Calculated properties

## indium zinc oxide (amorphous, 1 In per 1 Zn), In atom (with a share of the trapped electrons; neighbours O at 2.08, 2.09 and 2.10 Å; nearest metal Zn at 2.60 Å; 1.22 Å from the defect) at an O vacancy (charge 0; the missing O was bonded to 1 In and 2 Zn; nearest metals In at 1.2 Å, Zn at 1.8 Å, Zn at 1.8 Å, In at 3.4 Å and Zn at 3.5 Å)
r²SCAN results
remark: a learned potential made the glass
Δn_s in the atomic sphere relative to the same atom without the defect: 0.10

## clean NiSi(010) (Pnma setting, b the shortest axis), C atom (bonded to O and Ni) of intact adsorbed Ni(CO)4, coverage 0.89 per nm²
r2SCAN ΔSCF on r2SCAN+rVV10 geometries results
remark: its lab check passed, but had no case like this; the thin slab distorts; the surface is metastable, as it has a lower form; partly dissociated, with a bond stretched by over 18%; at best metastable, as a reacted form is lower
E_B(C 1s) (E_F = 0, calibrated to one experimental line): 286.40 eV

## hydrogenated silicon-rich silicon nitride (SRN, a-SiN:H, H atomic fraction 13%) represented by Si52N56H16, reaction Si-Si + H2 → Si-H + H-Si of one molecule with one Si-Si bond, at one 2.37 Å bond picked as typical, with the attacked Si bonded to 1 H, 2 N and 1 Si, and the leaving Si to 2 N and 2 Si at angles of 105°, 115° and 124° to the bond
transition-state theory on r2SCAN+rVV10 results
remark: not checked against measurements; the glass is a bond-switching model; other bonds change too; the highest of 2 saddles; rough, as the saddle's unstable mode wasn't resolved; a higher saddle may lie on the way; no tunnelling or back reaction
common logarithm of the preexponential factor A in s⁻¹ (T = 900 °C, zero-point contribution included): 13.1

## TiSi2 in Cmcm, dissolved Fe, rich limits set by the pure elements or spontaneous vacancies, ignoring other compounds
RPBE on r2SCAN geometries results
remark: the same calculation in r2SCAN missed its lab check; this route is in doubt
activation energy for Ti-vacancy-mediated diffusion at equilibrium under Ti-rich conditions, referenced to the most stable site: 8.38 eV
equilibrium activation energy for diffusion by the Ti vacancy mechanism, relative to its most stable site (Si-rich limit): 5.39 eV

## single Co adatom on hydroxylated monoclinic HfO2(-111), with 2.3 terminal OH and 2.3 bridging OH per nm², unreacted with the surface
HSE06+D3(BJ)//r2SCAN+rVV10 results
remark: the same calculation in r2SCAN+rVV10 missed its lab check
adatom binding energy E_b, free-atom reference (positive = bound): 1.32 eV

## NH2/NH-terminated amorphous Si3N4 (4.3 NH2/nm², 4.3 NH/nm²), band of the antisymmetric Si-C stretch of CH3 bonded to Si (mixed with the rock of CH3 bonded to Si; the lower in wavenumber of 2 such; 2 modes per cell) at the reacting site after the step N-H* + SiMe3(NMe2) → N-SiMe3* + HNMe2, 1.2 nm² cell
r2SCAN+rVV10 results
remark: such values missed their lab check in r2SCAN+rVV10; one small patch, and a learned potential made the glass; the product may have lower forms
mean harmonic wavenumber weighted by IR intensity: 680 cm-1

## exchange reaction MoBr4(g) + Al(CH3)3(g) → Mo(CH3)Br3(g) + Al(CH3)2Br(g)
PBE0-D3(BJ)//ωB97X-D3(BJ) results
remark: not checked against measurements
enthalpy change of the reaction at 298 K: -49.1 kJ mol⁻¹

## Zr2Al2O7 glass, one Ar atom, at one cell's bottleneck, in a ring of 4 Al, 1 Zr and 5 O atoms, centred 1.76 Å from the nearest atom of the undisturbed glass, closest contact Ar to O 2.34 Å
r2SCAN+rVV10 results
remark: not checked against measurements; a learned potential made the glass; bonds of the glass change; a lower path may be missing
energy barrier for permeation from the gas phase to the highest saddle point on the most favourable path through the glass: 5.54 eV
E_TS − E_min for diffusion (TS: highest point of the easiest path through the glass, min: lowest-energy site): 4.31 eV
zero-point energy correction to the permeation barrier: 0.04 eV

## F diffusion into the Si-terminated TaSi2(10-12) surface, the most weakly bound atom of an adsorbed layer of 9.8 F atoms/nm² (10 per cell), with the others left on the surface, from its most stable site on the surface to that up to 2.15 Å deep
rev-vdW-DF2 + harmonic transition-state theory results
remark: not checked against measurements; the layer reconstructs the surface, and other reconstructions may be lower; metastable, as a structure with a displaced host atom lies lower; a lower minimum on the outer side makes the barrier from there higher; the saddle leads to a state with another adatom moved
log₁₀ rate constant (s⁻¹) at 200 °C: -21.0
log₁₀ rate constant (s⁻¹) at 300 °C: -15.1
log₁₀ rate constant (s⁻¹) at 400 °C: -11.0

## EtSH adsorbed on fluorinated monoclinic ZrO2(001), with 7.5 bridging F per nm², coverage 0.93 per nm², intact
rev-vdW-DF2//r2SCAN+rVV10 results
remark: not checked against measurements
adsorption energy E_ads (negative = exothermic): -0.99 eV

## H transfer to the surface (Si3H8* → SiH3SiHSiH3* + H*) on the Si-terminated Mo3Si(110) slab with a preadsorbed Br layer of 7.4 atoms nm⁻², 1.35 nm² cell
harmonic transition-state theory on optB88-vdW//rev-vdW-DF2 results
remark: the same calculation in rev-vdW-DF2 missed its lab check on clean surfaces' barriers; the layer rearranges into a higher form than its reference, and a lower one may exist; the saddle has no imaginary mode on a rigid slab
log10 of the reverse rate constant in s⁻¹ at 300 °C, per site at unit coverages: 9.0

## low-cristobalite SiO2(101) carrying 4.9 single (Q³) SiOH groups per 100 Å², reaction La-O-H* + Zr(NMe2)4 → La-O-Zr(NMe2)3* + HNMe2 (next cycle's ligand exchange; following O-H* + LaCp3 → O-La(C5H5)2* + CpH and then O-La(C5H5)2* + H2O → O-La(C5H5)(OH)* + CpH and then O-La(C5H5)(OH)* + H2O → O-La(OH)2* + CpH; the grafted La is bonded to two O and two OH of the surface), 1.63 nm² cell
r2SCAN+rVV10 results
remark: the starting surface has a lower form
energy of the slab's highest occupied state with respect to vacuum after reaction and desorption of any gaseous byproduct: -4.75 eV
post-reaction slab LUMO (vs. vacuum, any volatile product removed): -0.97 eV
shift in the cell's dipole toward the vacuum after the step and purge of any gaseous product, referenced to the pre-step surface: 0.54 e Å

## diamond (C), complex formed by substitutional Al and substitutional S, charge 0, spin 1/2, about Cs symmetry, nucleus: Al with 6 C at 1.74 to 2.33 Å and 1 S at 2.01 Å, part of the defect, 2.01 Å from the atom with the most spin
HSE06 results
remark: the isotropic part lacks core polarization
smallest-magnitude principal value of the ²⁷Al hyperfine tensor: 2.14 MHz
principal ²⁷Al hyperfine coupling of second-largest magnitude: 3.04 MHz
principal ²⁷Al hyperfine coupling of largest magnitude: 3.60 MHz

## single Mn atom inserted into an amorphous SiN:H network with 20 at.% H, charge +2, Fermi level at mid-gap, mean over cells' lowest sites
PBEsol on r2SCAN geometries results
remark: not checked against measurements; the glass is a bond-switching model; the guest binds to a flaw of the glass in some cells
heat of solution relative to bulk Mn: 2.54 eV
solution energy referenced to the isolated Mn atom: -2.01 eV

## amorphous Al3O3N, reaction Al-N + H2 → Al-H + H-N of one molecule with one Al-N bond, lowest found in a search over such bonds
rev-vdW-DF2 on r2SCAN+rVV10 geometries results
remark: barely checked against measurements; a learned potential made the glass; probably about 0.2 eV too low, to judge by coupled cluster on molecules; the search is unsure in glasses with a metal
energy of the activated complex relative to the free gas and the bare glass: 1.31 eV

## NaCl-type GaN with Dy substituting 4.17% of the cations, stress-free, one quasi-random Ga46Dy2N48 cell
LDA results
remark: not checked against measurements
a-axis lattice parameter: 4.219 Å

## In-site Zn with added H close to the a-HfO2/a-In2O3 interface, 3.1 Å into the amorphous In2O3 from interface 1
HSE06 results
remark: one site in one model; its depth differs with its charge; not checked against measurements
hydrogen binding energy (positive when bound, relative to the free atom) for E_F at the bottom of the conduction band of amorphous In2O3: 4.43 eV

## Al(CH3)2Cl adsorbed on Al-terminated Al3Ta(110) precovered with 8.6 Cl per nm², 1.4 nm² cell
rev-vdW-DF2 results
remark: this method missed its lab check on clean surfaces; the surface itself rearranges; an adsorbed state may be short-lived; the layer has a lower arrangement that the search missed; may include a further rebuilding of the surface
E_ads (negative if bound): 0.62 eV
adsorption energy relative to that on the clean surface (positive = destabilized): 2.13 eV

## F-43m InSb containing 9.0×10²⁰ cm⁻³ of Sn_In defects (6.25% of In sites), periodic array of neutral dopants, at the undoped r2SCAN+rVV10 lattice, no spin-orbit coupling
LAK on r2SCAN geometries results
remark: the same calculation in HSE06 missed its lab check; the mass is rough, as the band is strongly mixed; the sampled k-points may miss some valleys
electron optical effective mass: 0.210 mₑ
unscreened Drude plasma energy: 2.43 eV

## Al-Hf compound Al3Hf in I4/mmm, tetragonal, free-standing [100] nanowire (d = 0.81 nm), D022 structure, 12 atoms per repeat, as Al9Hf3, 300 K, current along the wire
RPBE on rescaled r2SCAN geometries results
remark: not checked against measurements; functionals differ widely on its moments
conductance in the ballistic limit (Fermi energy shifted by -0.2 eV): 3.79 G₀
conductance in the ballistic limit (Fermi energy shifted by -0.1 eV): 4.33 G₀
conductance in the ballistic limit (Fermi energy shifted by +0.1 eV): 3.60 G₀
conductance in the ballistic limit (Fermi energy shifted by +0.2 eV): 3.97 G₀

## reaction Ni(EtCp)2* → Ni(EtCp)* + (EtCp)* on Al/Ni-terminated NiAl(110) precovered with 12.2 Al per nm², 1.64 nm² cell
harmonic transition-state theory on optB88-vdW//rev-vdW-DF2 results
remark: the same calculation in rev-vdW-DF2 missed its lab check on clean surfaces' barriers; DFT didn't follow the whole path; may be too fast, as any rise to the separated fragments isn't counted
base-10 logarithm of the forward reaction rate constant in s⁻¹ at 200 °C: 4.6
base-10 logarithm of the forward reaction rate constant in s⁻¹ at 300 °C: 6.0
base-10 logarithm of the forward reaction rate constant in s⁻¹ at 400 °C: 7.1
log10 of the reaction probability per gas-surface collision at 300 °C: -0.1

## CH3C(O)O adsorbate on Pt(111)
RPBE//rev-vdW-DF2 results
remark: the same calculation in rev-vdW-DF2 missed its lab check
reaction energy to form it from the gases CH4, H2O and H2: 3.09 eV

## GeH4 adsorption complex on clean Ti(0001), coverage 0.84 per nm², reacted: split into GeH (on Ti) and 3 × H (on Ti), 3 Ge-H bonds opened
rev-vdW-DF2 results
remark: the same calculation in r2SCAN+rVV10 missed its lab check; the program warned about an electronic state
reactive adsorption energy from the gas (negative if exothermic): -5.11 eV

## GaN(10-10) with one OH on each top Ga and one H on each top N, after adsorption of 2.0 HCl per nm², reaction HCl(g) → HCl(surface, split or whole), 0.99 nm² cell
HSE06//r2SCAN+rVV10 results
remark: not checked against measurements
mean ΔE_rxn from zero up to this coverage: -0.94 eV
interval-averaged reaction energy (coverage from 1.0/nm² to the current coverage): -0.63 eV

## a-In-Mg-Zn-O (In:Mg:Zn = 3:1:2) containing an H_i defect
HSE06 (relaxed in HSE06) results
remark: a learned potential made the glass; not checked against measurements; leaves out levels buried in the valence band; some of its traps are shallow in r2SCAN, and may ionise in a larger cell
σ over sites of the occupied KS defect-level energy (q = -1, OH beside two trapped electrons): 0.27 eV

## clean GaP(001)-2×4 with mixed dimers, reaction Sb(CH3)3(g) → Sb(CH3)2* + CH3* (dissociative adsorption; Sb(CH3)2 goes to the P atom and CH3 to the Ga atom) at the two atoms of one dimer (bare Ga and bare P), 2.36 nm² cell
HSE06-D3(BJ)//r2SCAN+rVV10 results
remark: r2SCAN+rVV10 missed its lab check on barriers
reaction barrier with respect to the adsorbed initial state: 1.62 eV
transition state energy E_TS referenced to the non-interacting reactants: 0.50 eV
barrier ΔE‡ to the back reaction: 1.97 eV

## MgZnO2:Ce (Pmc2₁, No. 26) with Ce substituting for 3.12% of the Mg (6.6×10²⁰ cm⁻³), ordered alloy, periodic array of neutral dopants, at the undoped r2SCAN lattice, no spin-orbit coupling
LAK on r2SCAN geometries results
remark: the same calculation in HSE06 missed its lab check
theoretical energy gap change of the dopant-free host with an equal number of excess electrons in a homogeneous neutralizing background: -0.004 eV
absorption-edge upshift ΔE (undoped host + jellium, same electron concentration n): 0.742 eV
optical effective mass of the undoped host with the same number of electrons added in a jellium background: 0.440 mₑ
unscreened plasma frequency of the undoped host with the same number of electrons in a jellium background: 1.44 eV

## thermal ALD of ruthenium on Ru(0001) from Ru(N,N'-dimethylacetamidinate)2(CO)2 with O3 then H2 as co-reactants, doses: 10 Pa for 2 s then 100 Pa for 10 s then 100 Pa for 10 s, with 5 s purges, Me-amd: N,N'-dimethylacetamidinate
a mean-field microkinetic model on rev-vdW-DF2 (worse than guessing on published processes) results
remark: this model missed its lab check; the precursor already loosens a ligand as it lands; the model has no sink for the precursor's carbon, so any that stays limits growth; self-limited growth
net Ru loading per cycle at T = 200 °C: 0.59 atoms/nm²

## deposition reaction Ni(CH2CHCH2)2 + 7 H2 → Ni + 6 CH4 (solid Ni, all other species gaseous)
r2SCAN+rVV10//rev-vdW-DF2 results
remark: this method missed its lab check, putting depositions too far uphill
ΔE_rxn (electronic): -8.07 eV
Δ_rG at 200 °C, p_i = 1 bar for every gas: -6.04 eV
Δ_rG at 300 °C, p_i = 1 bar for every gas: -5.84 eV
Δ_rG at 400 °C, p_i = 1 bar for every gas: -5.61 eV

## the sublimation 1/2 La2(OtBu)2(C5H5)4(s) → LaC14H19O(g), molecular crystal, space group P21/c, 2 formula units per primitive cell, hypothetical packing copied from the Er analogue
PBE0-D4//rev-vdW-DF2 results
remark: the same calculation in rev-vdW-DF2 missed its lab check on differences between like compounds
static sublimation energy without vibrational contributions: 173.7 kJ mol⁻¹
sublimation enthalpy ΔH_sub at 298 K: 166.1 kJ mol⁻¹

## Si0.5Ge0.5(100)-(2×1) with one Cl per dimer atom, etch step (*Ge)2(*GeCl)SiCl + Cl(g) → (*Ge)(*GeCl)SiCl2 + *Ge• (Cl• breaking the Si-Ge back bond, from the Si side), at a site where one Si atom starts bonded to Cl at 2.04, Ge at 2.38, Ge at 2.39, Ge at 2.46 Å, 1.22 nm² cell
r2SCAN+rVV10 results
remark: a structure isn't fully relaxed; its electronic state is in doubt; one random arrangement of the alloy
Si-Cl distance of the newly formed bond in the product: 2.09 Å

## breaking of the In-O bond in a cluster model of In2O3, In(OH)2(H2O)-OIn(OH)2(H2O), on reaction with Cl⁻ in the aqueous phase, 3 further explicit waters, etchant at 1 mol/L, a path on which the metal first binds the new group
r2SCAN-D4/SMD//B3LYP-D4 results
remark: this method missed its lab check; the metal has fewer neighbors than in many solids, so may react far more easily than its film; the metal may hold too few waters; ωB97M-V's barriers on metals are below measured ones; forms with a further bridge, which can be much lower, were left out
overall free-energy barrier ΔG‡ (25 °C, largest climb from the reactants or any earlier minimum): 37.3 kJ mol⁻¹
lg(k/s⁻¹) per bond from Eyring theory at 25 °C and c(etchant) = 1 mol/L: 6.3